Simulation summary

At the rev-vdW-DF2//r²SCAN+rVV10 level, the etch step (*O)3Si(OH) + HCl(g) → (*O)3SiCl + H2O(g) (HCl replacing OH) on amorphous SiO2 with 4.1 OH per nm² (at a site where one Si atom starts bonded to O at 1.59, O at 1.61, O at 1.64, O at 1.65 Å, 1.45 nm² cell) (remark: not checked against measurements; one patch of a glass that a learned potential made; one site of one small amorphous model; the surface is metastable, as it has a lower form) shows an E_ads before reaction (negative = bound) of -0.47 eV, an overall reaction energy, separated reactants to separated products of 0.51 eV, a lowest reaction energy found among the sites, separated reactants to separated products of 0.48 eV, a reaction energy to the adsorbed products, referenced to the separated reactants, excluding desorption of 0.31 eV and a ΔE_des of the gaseous product of 0.20 eV. At the HSE06-D3(BJ)//r²SCAN+rVV10 level, the ligand transfer F* + AlCl(CH3)2 → Cl* + AlF(CH3)2, which hands Cl to a top Al atom (originally bonded to 3 O and 3 F; already with 2 Cl in place of as many F) on fluorinated α-Al₂O₃(0001) with 15.3 F/nm² (surface unit cell of 1.37 nm²) (remark: not checked against measurements) shows an E_ads before reaction (negative = bound) of -0.52 eV. According to HSE06-D3(BJ)//r²SCAN+rVV10 with a CCSD(T) cluster correction, the reaction PH2C(CH3)3(g) → PHC(CH3)3* + H* (dissociative adsorption) at two bonded surface atoms (bare Si and bare Si) on Si(110) surface with its remaining dangling bonds terminated by H (surface cell area 1.25 nm²) (remark: not checked against measurements) has an E_ads before reaction (negative = bound) of -1.55 eV and a reaction energy from separated reactants to product of -2.19 eV. At the r²SCAN+rVV10 level, the reaction AsH3(g) → AsH2* + H* (dissociative adsorption) at the two atoms of one dimer (bare Ge and bare Ge) on clean germanium (001) surface with a 2×1 reconstruction (surface cell area 2.56 nm²) (remark: not checked against measurements) shows an E_ads before reaction (negative = bound) of -0.82 eV and a reaction energy from separated reactants to product of -1.76 eV. According to HSE06-D3(BJ)//r²SCAN+rVV10, the etch step (*Si)2(*SiH)GeF + HF(g) → (*Si)(*SiH)GeF2 + *SiH (HF breaking the Ge-Si back bond) on Si₀.₅Ge₀.₅(100)-(2×1) surface, each dimer atom capped by one H (initial first coordination shell of one Ge: F at 1.76 Å and Si at 2.40, 2.41, 2.45 Å, in-plane cell area 1.22 nm²) (remark: not checked against measurements; one random arrangement of the alloy) has an E_ads before reaction (negative = bound) of -0.49 eV and a reaction energy relative to the separated reactants of 0.08 eV. At the RPBE//r²SCAN+rVV10 level, the reaction SiMe3(NMe2) → SiMe3* + NMe2* (dissociative adsorption) on clean Cu(111) (surface cell area 0.88 nm²) (remark: not checked against measurements) shows an E_ads before reaction (negative = bound) of 0.75 eV and a reaction energy from separated reactants to product of 1.72 eV. According to ωB97M-V//r²SCAN+rVV10, the reaction NH3(g) + CH3* → NH2* + CH4(g) (exchange with a surface group; the molecule's H atom bonds to the surface group's C atom, and the rest of the molecule stays on the surface) at a surface Ga atom on H-precovered In₀.₂₅Ga₀.₇₅N(0001), reaction site excepted (3/4 ML H, with an H-terminated Ga neighbour, 1.11 nm² supercell) (remark: not checked against measurements; one random arrangement of the alloy) has an E_ads before reaction (negative = bound) of -1.80 eV, a reaction energy ΔE, separated reactants → separated products of -0.37 eV, a reaction energy to the adsorbed product state, referenced to the separated reactants, before desorption of -0.71 eV and an energy of desorption of the gaseous product of 0.34 eV. According to rev-vdW-DF2//r²SCAN+rVV10, the etch step CCl4(g) → CCl3 (near the surface, with no covalent bond to it) + Cl (on 1 Si), where the CCl3 is held as a cation (CCl4 breaking its C-Cl bond) on adsorbate-free β-Si₃N₄(0001) (1.50 nm² supercell) (remark: not checked against measurements; the surface is metastable, as it has a lower form) has an adsorption energy E_ads before reaction (negative = exothermic) of -0.86 eV and a product energy relative to the separated reactants of -1.01 eV. At the RPBE//r²SCAN+rVV10 level, the reaction O-HfCl3* + H2O → O-HfCl2(OH)* + HCl (co-reactant's ligand exchange; following O-H* + HfCl4 → O-HfCl3* + HCl; the grafted Hf is bonded to one O and one OH of the surface) on amorphous HfO₂ with 6.7 OH/nm² (surface cell area 1.19 nm²) (remark: not checked against measurements; one patch of a glass that a learned potential made) shows an E_ads before reaction (negative = bound) of -0.33 eV, a reaction energy ΔE, separated reactants → separated products of 0.39 eV, an overall reaction energy at the best site found, separated reactants to separated products of 0.09 eV, a reaction energy to the adsorbed product state, referenced to the separated reactants, before desorption of 0.15 eV and an energy of desorption of the gaseous product of 0.24 eV. According to rev-vdW-DF2//r²SCAN+rVV10, the reaction SiH4(g) + H* → SiH3* + H2(g) (exchange with a surface group; the molecule's Si atom gives one of its own H atoms to the leaving group, and takes the surface's) at a surface Si atom at a step's edge on hydrogen-covered (0001̄) face of 4H-SiC with bilayer-high surface steps (surface cell area 2.62 nm²) (remark: not checked against measurements) has an E_ads before reaction (negative = bound) of -0.21 eV, a reaction energy ΔE, separated reactants → separated products of 0.16 eV, a reaction energy to the adsorbed product state, referenced to the separated reactants, before desorption of 0.13 eV and an energy of desorption of the gaseous product of 0.02 eV. At the r²SCAN+rVV10 level, the reaction O-H* + ZrCl4 → O-ZrCl3* + HCl (first ligand exchange) on hydroxylated wurtzite ZnO(10-10), with 3.0 terminal OH, 3.0 bridging OH and 3.0 H2O per nm² (surface cell area 1.34 nm²) (remark: not checked against measurements; other bonds change too) shows an E_ads before reaction (negative = bound) of -2.27 eV, a reaction energy ΔE, separated reactants → separated products of -1.03 eV, a reaction energy to the adsorbed product state, referenced to the separated reactants, before desorption of -1.11 eV and an energy of desorption of the gaseous product of 0.08 eV.